Calculated properties

[r²SCAN+rVV10] low-density SiO2 glass, one Cl2 molecule, at one cell's bottleneck, in a ring of 10 Si and 10 O atoms, centred 2.78 Å from the nearest atom of the undisturbed glass, closest contact Cl to O 2.86 Å, at the transition state (remark: the glass is a bond-switching model): Bader charge of the molecule = 0.01 e, bond length in the molecule = 1.978 Å, largest displacement of an atom of the glass = 0.26 Å, strain energy of the glass = 0.13 eV